- Ca2Rh (space group Fm-3m): r2SCAN+rVV10 density 3.79 g/cm³, energy above competing phases 126 meV/atom, cohesive energy 3.61 eV/atom, states at Fermi level 0.85 per eV per atom
- orthorhombic ScPtZn2 (space group Pmmn): r2SCAN density 9.88 g/cm³, energy above competing phases 24 meV/atom, cohesive energy 3.92 eV/atom, states at Fermi level 0.39 per eV per atom